First-principles data

r2SCAN+U gives LiCo2O4 [P2/m] a D$_{calc}$ of 4.83 g/cm³ and a formation energy with respect to competing phases of 48 meV atom⁻¹.
r2SCAN gives ScZrP [Pnma, #62] a D$_{calc}$ of 4.79 g/cm³, a formation energy with respect to competing phases of 53 meV atom⁻¹, an E$_{coh}$ of 5.53 eV/atom and an electronic DOS g(E$_{F}$) of 0.53 per eV per atom.
r2SCAN predicts that KNaSn$_{2}$Br$_{6}$ [R3, #146] has a D$_{calc}$ of 3.50 g/cm³ and an E$_{coh}$ of 2.89 eV/atom.
r2SCAN predicts that ordered K$_{0.5}$Na$_{2.5}$As [R-3m, #166] has a D$_{calc}$ of 2.69 g/cm³, a formation energy with respect to competing phases of 33 meV atom⁻¹ and an E$_{coh}$ of 2.01 eV/atom.